{"formula": "1T-rhodium ditelluride", "xc": "PBEsol + SOC", "phonon energy at 50% accumulation of the 77 K electrical resistivity [meV]": 8.9}